Calculated properties

At the r2SCAN meta-GGA level, ScMg4Pd5 [P4/mmm] shows an elastic stiffness constant C11 of 122 GPa, an elastic stiffness constant C12 of 99.6 GPa, an elastic stiffness constant C13 of 95.1 GPa, an elastic stiffness constant C33 of 129 GPa, an elastic stiffness constant C44 of 49.7 GPa and an elastic stiffness constant C66 of 66.1 GPa.